We ran r²SCAN+rVV10 on ZrO₂ (polar orthorhombic, No. 29) doped with Si and Ti on 3.12% and 3.12% of the cation sites respectively (stress-free, single Zr₃₀SiTiO₆₄ special quasirandom structure, collective polarization reversal through the nonpolar tetragonal intermediate) (remark: not checked against measurements; the polar phase is strongly distorted) and found that its transition-state energy for polarization switching, relative to the initial polar state is 20.2 meV per formula unit, its energy of the switched state referenced to the as-built state, dopants staying on the same sites is 10.0 meV per formula unit and its Ps along c (ΔP/2) is 40.1 μC cm⁻². When Al in place of Si at the (131) twin boundary in C54-phase TiSi₂ (2.74 solute atoms per nm², with a the shortest axis and c the longest) is calculated with r²SCAN + Landauer transport (remark: this method missed its lab check on pure metals' clean boundaries; may not be converged), the additional specific resistance due to the solute is -0.37 fΩ m², the ASR (area-specific resistance) is 1.57 fΩ m², the average reflection probability R is 49.5 % and the area-normalized Landauer conductance is 0.3152 ×10¹⁵ S/m². We ran r²SCAN molecular dynamics on one impact of a neutral 25 eV Ar atom on bare Si(100), with buckled dimers (p(2×2)) (incident at 55° from the normal, on a line that passes 0.80 Å from Si at the top and 1.31 Å from Si 1.4 Å below the top, slab at 0 K, depths below the host's highest atom, negative above it) (remark: one trajectory, not a mean) and found that its ΔE_pot(t = 43.6 fs) is 2.15 eV, its ΔE_pot(t = 72.8 fs) is 8.04 eV, its ΔE_pot(t = 102.1 fs) is 11.00 eV, its ΔE_pot(t = 131 fs) is 12.61 eV, its ΔE_pot(t = 160.1 fs) is 10.52 eV and its ΔE_pot(t = 201.3 fs) is 8.99 eV. We ran DFT-r2SCAN on interstitial H in amorphous In-W-O with an In/W atomic ratio of 14/1 (q = -1, hydroxyl site: O coordinated by In (2.16 Å), In (2.19 Å), next O 2.22 Å away from H) (remark: a learned potential made the glass; this method's wavenumbers just missed their lab check) and found that its ν_O-H (harmonic) is 3568 1/cm, its d_O-H is 0.975 angstrom and its Bader charge of H is 0.59 e. We ran HSE06 + one-dimensional multiphonon theory on C on O's site next to a vacancy of O in beta-Ga2O3 in C2/m (on the O site with 3 Ga neighbours at a mean 1.91 Å and the O site with 4 Ga neighbours at a mean 2.01 Å, net spin 0 μB at charge +2 and 1 μB at charge +1, in a metastable form at charge +2) (remark: one charge is never the lowest (negative U); other routes probably dominate; depends on where the coupling is taken; such values missed their lab check badly, and real capture can be far faster) and found that its direct multiphonon electron capture cross-section at 300 K, charge state +2 is 5.6e-22 cm², its direct multiphonon electron capture cross-section at 150 K, charge state +2 is 1.8e-22 cm², its direct multiphonon electron capture cross-section at 450 K, charge state +2 is 2.6e-21 cm², its electron capture coefficient Cn at 300 K by direct multiphonon capture, initial charge state +2 is 1.3e-14 cm³/s and its Eσ for electron capture near 300 K, initial charge state q = +2 is 0.08 eV. We ran DFT (LDA) on anatase TiO₂:Y,H (1 Y replacing Ti, 1 interstitial H, 8-formula-unit cell) (most stable of the configurations tested, unstressed, P1 space group, axes in the ideal anatase setting with a ≤ b) (remark: the same calculation in r2SCAN+rVV10 missed its lab check; the cell is polar, so this may be a frozen ferroelectric's response) and found that its fraction of the c-axis ionic permittivity due to the soft mode is 0.17. When octafluorocyclobutane adsorbed on amorphous HfO2 with 6.7 F per nm² (molecular adsorption, coverage 0.84 nm⁻²) is calculated with r²SCAN+rVV10 (remark: not checked against measurements; one small patch, and a learned potential made the glass; the surface is metastable, as it has a lower form), the adsorption energy E_ads (negative = exothermic) is -0.72 eV. When monoclinic (P21/c) HfO2 with Al on 6.25% of the cation sites and Ta on 6.25% of the cation sites (clamped to the polar phase's (001) plane at -2% biaxial strain, in its own lowest orientation, one quasi-random Hf28Al2Ta2O64 cell) is calculated with r²SCAN+rVV10 (remark: not checked against measurements), the energy relative to the polar orthorhombic Pca2_1 film is -39.9 meV per formula unit. We ran rev-vdW-DF2 on the RhCl₃* → RhCl₂* + Cl* step on RhSi(011) with Si termination, MnP prototype, axes b < a < c, and 8.2 I per nm² preadsorbed (A = 1.58 nm²) (remark: the saddle has no imaginary mode on a rigid slab) and found that its length of the breaking Rh-Cl bond in the transition state is 2.85 angstrom, its net Bader charge of the adsorbate at the transition state is -1.59 e and its ΔZPE‡ (forward) is -0.02 eV. We ran PBEsol ΔSCF on r²SCAN+rVV10 geometries on a surface N atom (bonded to 5 Ti, and to Zr of the adsorbate; 0.1 Å above the adsorbate-free surface's top heavy atom) beside the adsorbed product of the step Zr(NEtMe)4 → Zr(NEtMe)3* + NEtMe* on clean (100) surface of TiN (at a coverage of 0.86/nm²) (remark: its lab check passed, but had no case like this; the product may have lower forms) and found that its N 1s core-level binding energy (CLBE, Fermi-level reference, aligned to one measured peak) is 397.64 eV and its N 1s CLS relative to the substrate component is 0.20 eV. We ran ωB97M-V/SMD//B3LYP-D4 on the first intermediate in the aqueous cleavage of the W-O bond of WO2(OH)-OWO2OH (a cluster model of WO3) by H3PO4 (1 further explicit water, etchant at 1 mol/L, a path on which the metal first binds the new group; at this point: with the bond whole and a new group other than water on the metal) and found that its W–O(leaving group) Wiberg bond index is 0.66, its IAO net charge q(W) of the central atom is 2.14 e and its IAO-derived partial atomic charge on the O being displaced is -0.80 e. We ran ωB97M-V/SMD//B3LYP-D4 on the aqueous cleavage of the Si-N bond of Si(NH2)2(OH)-NHSiH3 (a cluster model of silicon nitride) by F⁻ (1 further explicit water, etchant at 1 mol/L, associative path) (remark: this method missed its lab check; with so few waters the separated reactants lie too high, so the etchant seems too reactive) and found that its electronic energy of the exit-channel complex relative to the separated-reactant asymptote is -57.4 kJ/mol. When a Si dangling bond with three N back-bonds plus an added Br atom near the interface between Si₃N₄ and the polar faces of GaN (1.0 Å deep in a-Si₃N₄ on N-face GaN (000-1), interface 2) is calculated with DFT-HSE06 (remark: one site in one model; the glass itself may hold the carrier; a lower structure may be missing; the passivant doesn't stay bonded at the defect; the defect moves or rebonds away from this site; a nearby site is lower; a lower state of another sort isn't counted; its rebonding leaves an atom further out short of a bond; this method missed its lab check), the (+2/+1) charge transition level above the VBM of GaN is 0.95 eV. When interstitial vanadium (V, which isn't a vacancy) in diamond-cubic Ge in Fd-3m (at the measured lattice, charge +2, spin 3/2, about Td symmetry, nucleus: Ge with 4 Ge at 2.44 to 2.45 Å, 6.19 Å from the atom with the most spin, mean of 12 alike) is calculated with DFT-HSE06, the spin density integrated over the atom's Voronoi cell is 0.002 electrons. We ran DFT-r2SCAN on an O atom (bonded to 2 Ga and 1 Zn at 1.82 to 1.96 Å) (the higher in coupling of 2 such) in gallium zinc oxide (amorphous, 1 Ga per 1 Zn) (undefected host, quenched structure no. 4) (remark: such values missed their lab check; a learned potential made the glass) and found that its electric quadrupole coupling constant C_Q of the O-17 nucleus is 5.82 MHz and its EFG tensor asymmetry is 0.24. We ran r²SCAN+rVV10//rev-vdW-DF2 on Al(CH₃)₂Cl on Al/Ni-terminated NiAl(110) with 2.4 dmap nm⁻² preadsorbed (1.64 nm² cell, dmap: 1-dimethylamino-2-propoxide) (remark: the same calculation in rev-vdW-DF2 missed its lab check on clean surfaces; the layer has a lower arrangement that the search missed) and found that its E_ads (negative if bound) is -0.79 eV. We ran LAK on r²SCAN geometries on GaN:Sc (P63mc, [Sc] = 2.7×10²¹ cm⁻³, 6.25% of Ga sites) (periodic charge-neutral doping, pristine r2SCAN lattice constants, SOC not included) (remark: not checked against measurements) and found that its doped-to-undoped conduction band velocity ratio at the filling level for one electron per dopant, corrected for supercell band folding is 0.96, its spectral weight of the unfolded conduction band at the hypothetical EF for n = N_dopant is 88 %, its relative Sc weight in conduction-band states at the one-electron-per-dopant filling level is 5.1 % and its projected weight of the undoped conduction band on the atom to be replaced, at the level one electron per dopant would reach is 2.3 %. When the aqueous equilibrium [WO₃(OH)]⁻ + C₆H₆O₃ ⇌ [WO₂(C₆H₅O₃)(OH)₂]⁻ (ligand, in any protonation state: maltolate) is calculated with r²SCAN-D4/SMD//B3LYP-D4 with 12 explicit outer waters (remark: not checked against measurements, and ωB97M-V/SMD's mean absolute error on binding constants is 2.5 log units), the log10 equilibrium constant (25 °C) is 5.9. When gaseous Co(acac)(C4H6)⁻ (quartet, anion of: (acetylacetonato)(butadiene)cobalt) is calculated with r²SCAN-D4//ωB97X-D3(BJ) (remark: a ground state's spin is unsure), the Eel(doublet) − Eel(quartet) is -0.33 eV. When a 6-atom Sn cluster on monolayer 1T-HfS2 (unreacted with the surface) is calculated with r²SCAN+rVV10 (remark: this method missed its lab check), the E(heaped or upright) − E(flat-lying) is -0.64 eV. When cobalt substituting for boron (Co_B) in Al₇BN₈ in Cm (ordered alloy) is calculated with DFT-HSE06 (remark: less sure for a partly filled d or f shell; the host's gap may be too narrow; this method missed its lab check), the donor level (+/0) above Ev is 0.21 eV, the donor level (+/0) below Ec is 4.83 eV, the acceptor level (0/−) above Ev is 1.59 eV and the acceptor level (0/−) below Ec is 3.46 eV. When Cu on Zn's site next to a vacancy of O in wurtzite ZnO in P63mc (net spin 0 μB at charge +1 and 1 μB at charge 0) is calculated with DFT-r2SCAN (remark: one charge is never the lowest (negative U); such values missed their lab check), the reorganisation energy λ for q = +1, starting at the q = 0 equilibrium geometry is 1.23 eV. We ran DFT-r2SCAN on a Ga atom (bonded to 4 O; 3.40 Å from the defect) at an O vacancy holding two H (charge 0; as two H on metals; the missing O was bonded to 2 In and 1 Ga; nearest metals In at 1.8 Å, Ga at 2.0 Å, In at 2.9 Å, Zn at 3.1 Å and In at 3.3 Å) in amorphous In-Ga-Zn oxide (In:Ga:Zn = 3:1:1) (remark: not checked against measurements; a learned potential made the glass; includes a lasting rearrangement of the glass; with the core hole its sign may differ) and found that its initial-state chemical shift of the Ga 1s binding energy from its mean in the defect-free film is 0.04 eV and its initial-state Ga 1s core-level binding energy shift relative to the same atom in the defect-free structure is 0.07 eV. We ran DD-PBE0 on HSE06 geometries on the zirconium-yttrium pair (Zr_Al–Y_Al) in wurtzite AlN in P6₃mc (charge -1, spin 1, about Cs symmetry, nucleus: Al with 4 N at 1.86 to 1.94 Å, 3.31 Å from the atom with the most spin) (remark: sensitive to the k-mesh; the isotropic part lacks core polarization) and found that its isotropic hyperfine parameter a for ²⁷Al is 4.72 MHz and its ²⁷Al dipolar hyperfine coupling b (A∥ = a_iso + 2b) is 0.32 MHz. We ran RPBE//rev-vdW-DF2 on the reaction W(C6H6)2* + O* → W(C6H6)* + cyclo[CH(O)CHCHCHCHCH]* on W(110) (remark: only an estimate, as no saddle converged) and found that its ETS − EIS, with the reactants adsorbed separately as the initial state is 2.07 eV. When a C atom (in CH3; bonded to 3 H, and to Ti of the surface) of the adsorbed product of the step InMe3 → InMe2* + Me* on bare (110)-oriented surface of rutile-structured TiO₂ (at a coverage of 0.87/nm²) is calculated with PBEsol ΔSCF on r²SCAN+rVV10 geometries (remark: not checked against measurements; the product may have lower forms), the C 1s core-electron binding energy shift (ΔCEBE) from C attached to 3 H and one In in gaseous Me3In is -0.94 eV. When a Zn atom (bonded to 4 O; to 5 O without the defect; 2.62 Å from the defect) at an O vacancy holding two H (charge +2; as one H on metal and a hydroxyl; the missing O was bonded to 2 In and 2 Zn; nearest metals Zn at 1.9 Å, In at 2.2 Å, In at 2.5 Å, Zn at 2.6 Å and Ga at 3.3 Å) in amorphous In-Ga-Zn oxide (In:Ga:Zn = 1:1:2) is calculated with HSE06 on r²SCAN geometries (remark: such values missed their lab check; a learned potential made the glass), the ⁶⁷Zn quadrupole coupling C_Q (eQV_zz/h) is 20.9 MHz. When layered hexagonal (held flat) AlN with Hf on 6.25% of the cation sites and compensating vacancies on 2.08% of the cation sites (clamped to the wurtzite phase's (0001) plane at +3% biaxial strain, one quasi-random Al44Hf3N48 cell) is calculated with r²SCAN+rVV10 (remark: not checked against measurements), the a-axis lattice parameter is 3.233 angstrom and the unit-cell dimension along the c axis is 4.322 angstrom. When the Ta(OH)₃I₂ + H₂O → Ta(OH)₄I + HI TS (protolysis, gas phase) (step 1 of 2 along the singlet reaction coordinate) is calculated with ωB97X-D3(BJ), the hydrogen–iodine distance for the bond that the reaction forms is 2.27 angstrom and the H-I MBO (bond formed on reaction) is 0.24. We ran r²SCAN+rVV10 on interstitial chlorine (Clᵢ) in GeAsSe in Pnna (remark: this charge state isn't settled) and found that its distance between Cl and its nearest neighbor Se in the 0 charge state is 2.80 angstrom and its distance between Cl and its nearest neighbor Ge in the -3 charge state is 2.78 angstrom. When In on Sn's site in rutile SnO2 in P42/mnm (charge -1) is calculated with PBEsol (partly with r²SCAN force constants) + T-matrix (remark: not checked against measurements; the defect's scattering is probably a little low; a charged defect's resonance can depend on the cell's size), the lowest resonant phonon-scattering frequency, sharp or broad, from the scattering phase shifts is 6.3 THz. When the reaction W-O + HBr → W-Br + H-O of one molecule with one W-O bond in amorphous-phase WO₃ (at one 1.7 Å bond picked for a low transition state, with the attacked W bonded to 5 O, and the leaving O to 1 W) is calculated with PBE0-D3(BJ) on r²SCAN+rVV10 geometries (remark: not checked against measurements; a learned potential made the glass; its cells are open ones, with large voids; the search is unsure in glasses with a metal), the energy of the pre-reaction complex relative to the gas-phase molecule and the bare glass is -0.44 eV.